First-principles data

We ran rev-vdW-DF2 on the C2H2* + O* → CHC* + OH* step on the (111) surface of Rh (remark: not checked against measurements) and found that its reaction energy with each species adsorbed separately is 0.56 eV.

When the reaction BuSH → SBu* + H* (by S-H scission, on the surface's metal atoms; BuSH = butanethiol) on Cu(100), with half a layer of Cl in fourfold hollows (c(2×2)) (1.01 nm² cell) is calculated with RPBE//r2SCAN+rVV10 (remark: not checked against measurements; other bonds change too), the reaction energy to the adsorbed products, relative to the separated reactants is 2.19 eV.

When the reaction Co(acac)2* + O* → Co(CH3C(O)CHC(CH2)O)(acac)* + OH* on Co(0001) (acac: acetylacetonate) is calculated with RPBE//rev-vdW-DF2 (remark: this method puts whole depositions too far uphill), the reaction energy with each species adsorbed separately is 0.14 eV.

We ran optB88-vdW//r2SCAN+rVV10 on the reaction MoO2Cl2 → MoO2Cl* + Cl* at a full inhibitor layer of (diethylamino)trimethylsilane (bound by SiMe3(NEt2) → C4H10N* + SiC3H9*; 1.3 per nm²) on clean molybdenum (110) surface (1.54 nm² cell) (remark: not checked against measurements; the inhibitors move aside, over an unknown barrier) and found that its reaction energy to the adsorbed products, relative to the separated reactants is -3.99 eV.